Calculated properties

crystal & symmetry & system & theory & remark & result \\
\hline
model 3 of the SiO$_2$/Si(001) interface & - & Si atom (bonded to 1 H at 1.69 Å and 4 Si at 2.34 to 2.49 Å; bonded to the added H; 7.8 Å into the Si from the other interface) at interstitial H (charge -1; 8.9 Å into the Si from the interface) in a stack & r2SCAN ΔSCF on HSE06 geometries & atoms' shifts narrowly missed their lab check; one small model of the interface; the frozen core made Si's shifts 12% too large in test molecules & core-level Si 2p binding-energy shift (relative to the same atom without the defect) -0.44 eV \\
3C-SiC & F-43m & W on Si's site, 3C polytype, charge 0, spin 1, about Td symmetry, nucleus: Si with 4 C at 1.89 Å, 4.36 Å from the atom with the most spin, mean of 6 alike & r2SCAN on HSE06 geometries & the isotropic part lacks core polarization & isotropic ²⁹Si hyperfine coupling a -1.37 MHz; axial ²⁹Si hyperfine coupling b (A∥ = a + 2b) -0.17 MHz \\
reactant complex of the gas-phase ligand exchange MoCp2Cl2 + AlH3 → MoHCpCl2 + AlH2Cp & - & spin singlet & ωB97X-D3(BJ) & - & Al-C distance (bond that the reaction forms) 3.51 Å; Al-C Mayer bond order (bond that the reaction forms) 0.00 \\
amorphous In-Ga mixed oxide with a molar In-to-Ga ratio of 1:5 & - & O atom (bonded to 3 Ga; 2.55 Å from the defect) at an O vacancy holding one H (charge +1; as H on metal; the missing O was bonded to 3 Ga; nearest metals Ga at 2.0 Å, Ga at 2.1 Å, Ga at 2.2 Å, In at 3.5 Å and In at 3.7 Å) & HSE06 on r2SCAN geometries & such values missed their lab check; a learned potential made the glass & quadrupole coupling C_Q of ¹⁷O 4.85 MHz \\
Si & - & chromium–gallium complex ($\mathrm{Cr_{i}}$–$\mathrm{Ga_{Si}}$), charge 0, spin 5/2, about C3v symmetry, nucleus: Ga with 4 Si at 2.33 to 2.47 Å and 1 Cr at 2.51 Å, part of the defect, 2.51 Å from the atom with the most spin & PBEsol on HSE06 geometries & - & net spin on the atom (in its Voronoi cell) 0.087 electrons \\
hexagonal La2O3 & P-3m1 & Zn on La's site, charge +1, spin 1, about Cs symmetry, nucleus: La with 7 O at 2.34 to 2.77 Å, 2.76 Å from the atom with the most spin & PBEsol on HSE06 geometries & a lower, rearranged state exists; the isotropic part lacks core polarization & isotropic ¹³⁹La hyperfine coupling a -7.83 MHz; axial ¹³⁹La hyperfine coupling b (A∥ = a + 2b) 0.57 MHz \\
hydroxylated bixbyite Y$_2$O$_3$(111) (3.1 bridging OH nm⁻²) & - & reaction O-H* + Ti(NMe2)4 → O-Ti(NMe2)3* + HNMe2 (first ligand exchange), A = 1.94 nm² per surface cell & ωB97M-V//r2SCAN+rVV10 & r2SCAN+rVV10 missed its lab check on barriers; a higher saddle may lie on the way & transition-state energy (relative to the separated reactants) -1.04 eV; reverse barrier (from the adsorbed products) 1.52 eV \\
Ti diffusion along the Σ17 (530)[001] symmetric tilt grain boundary in bcc Mo & - & - & DFT (PBEsol) & the same calculation in r2SCAN missed its lab check & activation energy including any defect formation (along [001]) 2.69 eV; activation energy including any defect formation (along [3-50]) 3.10 eV \\
clean InP(110) slab & - & N atom (bonded to 2 C and Hf, and to In of the surface; one of 2 alike) of intact adsorbed Hf(NMe2)4, adsorbed at a surface density of 0.68 × 10¹⁴ per cm² & r2SCAN ΔSCF on r2SCAN+rVV10 geometries & its lab check passed, but had no case like this & core-level N 1s binding energy (from the vacuum level of the adsorbate-free surface, calibrated to one measured line) 403.37 eV \\
H$_2$ on the Si-terminated tetragonal WSi$_2$(112) surface at an initial F coverage of 7.2 atoms/nm² & - & in-plane cell area 1.24 nm² & RPBE//rev-vdW-DF2 & the same calculation in rev-vdW-DF2 missed its lab check on clean surfaces; the surface itself rearranges; may include a further rebuilding of the surface & adsorption energy (negative if bound) 0.02 eV; change in adsorption energy from the clean surface (positive if weaker) 0.00 eV \\
non-crystalline Zr$_2$Al$_2$O$_7$ & - & reaction Zr-O + H2 → Zr-H + H-O of one molecule with one Zr-O bond, one representative 2.16 Å bond, the attacked zirconium having 6 O neighbours and the leaving O having 1 Al and 2 Zr neighbours at 117° and 125° from the bond, in the reacted configuration & r2SCAN+rVV10 & a learned potential made the glass; other bonds change too; the attacked bond doesn't fully break & Bader charge of the attacked Zr 2.62 e; Bader charge of the leaving O -1.42 e; Bader charge of the molecule's attacking H -0.54 e; Bader charge of the transferred H 0.61 e \\
AlN & P6$_3$mc & mode I cleavage on (10$\bar{1}$4), wurtzite, cleavage between layers 0.38 Å apart, Al/Al terminations & PBEsol on rescaled r2SCAN geometries & not checked against measurements; may be of another magnetic state & peak traction (in rigid separation, estimated at r2SCAN's peak opening) 49.8 GPa \\
2H-MoS$_2$ & P6$_3$/mmc & hydrogen–fluorine complex ($\mathrm{H_{i}}$–$\mathrm{F_{S}}$), 2H polytype, at the measured lattice, charge -1, Cs symmetry, atom: the defect's F, with 1 H and 1 Mo as neighbours & r2SCAN meta-GGA & - & bond angle H-F-Mo 91 degrees \\
gaseous CuCl(CNMe) & - & name: chloro(methyl isocyanide)copper & G0W0@ωB97X-D3(BJ)//ωB97X-D3(BJ) & not checked against measurements & binding energy of occupied level 1 (counted from the highest, with levels of like energy grouped) 9.2 eV; binding energy of occupied level 2 (counted from the highest, with levels of like energy grouped) 9.2 eV; binding energy of occupied level 3 (counted from the highest, with levels of like energy grouped) 10.2 eV; binding energy of occupied level 4 (counted from the highest, with levels of like energy grouped) 10.7 eV; binding energy of occupied level 5 (counted from the highest, with levels of like energy grouped) 11.1 eV; binding energy of occupied level 6 (counted from the highest, with levels of like energy grouped) 14.2 eV \\
gaseous GaFI2 & - & name: fluorodiiodogallium & G0W0@ωB97X-D3(BJ)//ωB97X-D3(BJ) & not checked against measurements & binding energy of occupied level 8 (counted from the highest, with levels of like energy grouped) 21.5 eV; binding energy of occupied level 9 (counted from the highest, with levels of like energy grouped) 22.0 eV; binding energy of occupied level 10 (counted from the highest, with levels of like energy grouped) 28.0 eV; binding energy of occupied level 11 (counted from the highest, with levels of like energy grouped) 35.7 eV \\
SiO2 on GaN(1-100) & - & Si atom (bonded to 3 O at 1.61 to 1.66 Å and 1 Ga at 2.52 Å; 2.1 Å from the defect's centre; 1.1 Å into the amorphous SiO2 from the interface) at an N vacancy (charge -1; 0.6 Å into the GaN from the interface) in a stack & r2SCAN ΔSCF on HSE06 geometries & atoms' shifts narrowly missed their lab check; one small model of the interface; the frozen core made Si's shifts 12% too large in test molecules & core-level Si 2p binding-energy shift (relative to the same atom without the defect) -1.63 eV \\
tetragonal (P42/nmc) ZrO2 with Mg on 6.25% of the cation sites and Ta on 12.5% of the cation sites & - & stress-free, one quasi-random Zr26Ta4Mg2O64 cell & r2SCAN+rVV10 & - & effective coordination number of Ta 6.1; mean bond length of Ta 2.019 Å; effective coordination number of Zr 6.5; mean bond length of Zr 2.143 Å; effective coordination number of Mg 4.9; mean bond length of Mg 2.068 Å \\
ZrO$_2$ (polar orthorhombic, No. 29) doped with Sc and W on 12.5% and 6.25% of the cation sites respectively & - & fully relaxed Zr$_{26}$Sc$_4$W$_2$O$_{64}$ supercell, one special quasi-random structure & r2SCAN+rVV10 & - & mean Bader charge of Sc 2.14 e; mean Bader charge of Zr 2.69 e; mean Bader charge of W 3.12 e; mean Bader charge of O -1.32 e \\
Ta$_2$C & P$\bar{3}$m1 & substitutional germanium impurity at the tantalum site ($\mathrm{Ge_{Ta}}$) & RPBE on r2SCAN geometries & not checked against measurements & solution energy (against bulk Ge and bulk Ta) 3.30 eV \\
hydroxylated α-Al2O3(0001), with 15.3 bridging OH per nm² & - & C atom (bonded to 3 H and C; one of 5 alike) of intact adsorbed Nb(OEt)5, coverage 0.73 per nm² & r2SCAN on r2SCAN+rVV10 geometries & - & Bader charge of C (ground state) 0.03 e; Bader charge of C (with the core hole, counting its charge) -1.10 e; adsorbate's gain of Bader electrons with the core hole (which overstates the charge transfer) 0.08; range of the initial-state C 1s shifts over the like atoms (highest less lowest) 0.28 eV \\
amorphous In-Zn mixed oxide with a molar In-to-Zn ratio of 5:1 & - & O atom (bonded to 3 In and 1 Zn; 3.27 Å from the defect) at an O vacancy with one H 2.1 Å away (charge -1; as H on metal; the missing O was bonded to 3 In; the metals nearest to the vacant site are In at 1.7 Å, In at 1.8 Å, In at 2.2 Å, In at 3.6 Å and In at 3.9 Å) & LAK on r2SCAN geometries & such values missed their lab check; a learned potential made the glass; the structure isn't a minimum in HSE06; metals trap two of the electrons, and in HSE06 such forms are almost never as stable as charge +1 & quadrupole coupling C_Q of ¹⁷O 1.84 MHz \\
gaseous MoCl4(thf)2 & - & name: tetrachlorobis(tetrahydrofuran)molybdenum & binary-encounter-Bethe (BEB) theory on Hartree-Fock orbitals with an ωB97M-V threshold & not checked against measurements; its ionization threshold is unsure & peak total electron-impact ionization cross section 38.9 Å²; electron energy at the peak of the ionization cross section 76 eV \\
Ti & P63/mmc & Pd migration by the interstitial mechanism & optB86b-vdW on r2SCAN geometries & the same calculation in r2SCAN missed its lab check; a lower path may be missing & energy of the highest saddle above the substitutional guest 2.47 eV \\
Ta & Im$\bar{3}$m & Bi replacing Ta at a ⟨100⟩ dislocation of edge character, b = ⟨100⟩, line direction ⟨011⟩, slip plane (011), defect spacing of 9.3 Å along the line & DFT (PBEsol) & the same calculation in r2SCAN missed its lab check & binding energy to the dislocation (positive if they attract) 0.79 eV \\
a (110) superlattice of perovskite BaTiO3 and BaZrO3 & - & 3 and 1 cation planes in turn, stress-free, space group Pmm2, pseudocubic axes a ≤ b, single domain at 0 K and fixed strain & DFT-LDA & the same calculation in r2SCAN+rVV10 missed its lab check; the cell is polar, so this may be a frozen ferroelectric's response & mean static permittivity 97.1; static permittivity normal to the layers 122; static permittivity along a 132; static permittivity along b 132; static permittivity along c 26.3 \\
unpassivated InAs(110) surface & - & etch step *In + *AsH2 + HBr(g) → *In-Br + AsH3(g) (HBr turning AsH2 into AsH3; once the site has reacted with 2 HBr), simulation cell of 1.57 nm² & HSE06-D3(BJ)//r2SCAN+rVV10 & its k-points omit Γ, so the gap may be too wide; the saddle covers only a later part of the step & calculated gap of the thin slab with its surface states (at the transition state) 1.95 eV \\
GaN in the NaCl (B1) structure containing 8.33% beryllium and 8.33% silicon on the metal sites & - & fully relaxed Ga$_{40}$Be$_4$Si$_4$N$_{48}$ supercell, one special quasi-random structure & r2SCAN meta-GGA & not checked against measurements & lattice constant a 4.189 Å \\
alpha-cristobalite SiO$_2$ (101) surface carrying 4.9 × 10¹⁴ single silanols/cm² & - & band of the symmetric Hf-O stretch of O bonded to two Hf (mixed with the Hf-N stretch of N bonded to two C and Hf; Hf-O stretch of OH bonded to two Hf; one mode per cell) at the reacting site after the step Hf-O-H* + Hf(NMe2)4 → Hf-O-Hf(NMe2)3* + HNMe2 (earlier: HfCl4 binds at O-H and loses Cl as HCl, then H2O replaces the grafted group's Cl with OH, releasing HCl (three times)), in-plane cell area of 1.6 nm² & rev-vdW-DF2 & such values missed their lab check in r2SCAN+rVV10; the product may have lower forms & harmonic wavenumber 527 cm-1 \\
bare Ru(0001) substrate & - & ordered monolayer of the carboxylic acid C12H22O2 (R-COOH → RCOO* + ½ H2, R = undec-10-enyl), 3.97 molecules/nm², 1 per cell & rev-vdW-DF2 & this kind of calculation missed its lab check; such changes were mostly too negative & change in work function on coating -1.40 eV \\
CuAl$_2$ & I4/mcm & substitutional antimony impurity at the aluminum site ($\mathrm{Sb_{Al}}$), Δμ$_i$ ≤ 0 and vacancy E$_f$ ≥ 0 as the only bounds on the rich limits, no limits from other compounds & PBEsol on r2SCAN geometries & not checked against measurements & solution energy (Cu-rich, Sb from bulk Sb) 0.40 eV; solution energy (Al-rich, Sb from bulk Sb) 0.67 eV \\
ZrSiO$_4$ & I4$_1$/amd & vacancy–lanthanum complex ($\mathrm{V_{O}}$–$\mathrm{La_{Zr}}$), charge -2, spin 1/2, about Cs symmetry, nucleus: O with 1 Si at 1.72 Å and 2 Zr at 2.08 to 2.21 Å, 4.37 Å from the atom with the most spin, mean of 2 alike & HSE06 hybrid DFT & - & isotropic ¹⁷O hyperfine coupling a -21.6 MHz; axial ¹⁷O hyperfine coupling b (A∥ = a + 2b) -1.87 MHz; net spin on the atom (in its Voronoi cell) 0.015 electrons; net s spin on the atom (in its PAW sphere) 0.002 electrons; net p spin on the atom (in its PAW sphere) 0.007 electrons \\
amorphous In-Zn mixed oxide with a molar In-to-Zn ratio of 1:2 & - & In atom (bonded to 6 O; 3.26 Å from the defect) at interstitial H (charge -1; as H on metal; nearest metals Zn at 1.6 Å, In at 1.8 Å, Zn at 2.4 Å, Zn at 2.9 Å and Zn at 3.1 Å) & r2SCAN meta-GGA & such values missed their lab check, which had only other elements; a learned potential made the glass; usually not the lowest form at this charge; the sign means little, as η is near 1 & quadrupole coupling C_Q of ¹¹⁵In 161 MHz; field-gradient asymmetry η 0.97 \\